Computed values

compound  space group  system  functional  remark  E_f [eV]
Al₂GaO₆Sc  R3, #146  neutral interstitial Al (Alᵢ), 40-atom cell, from the pure elements  RPBE  doubtful: it includes the strain energy of another functional's geometry  4.54
ordered MoSSe₀.₅Te₀.₅  P3m1, #156  neutral interstitial Te (Teᵢ), 24-atom cell, from the pure elements  PBEsol  doubtful: it includes the strain energy of another functional's geometry  3.27
SSeSn  P-3m1, #164  neutral interstitial Sn (Snᵢ), 24-atom cell, from the pure elements  MACE-MPA-0 (machine-learned potential)  doubtful: it includes the strain energy of another functional's geometry  0.95
C₆Ta₅Zr  P-3m1, #164  neutral interstitial C (Cᵢ), 36-atom cell, from the pure elements  rev-vdW-DF2  doubtful: it includes the strain energy of another functional's geometry  4.47